DFT results

formula  symmetry  system  method  average lateral strain [%]
Pt3 Se7 Te1 Zr1  P3m1  under uniaxial strain of -3% in the [11-20] direction  r2SCAN+D3(BJ)  1.381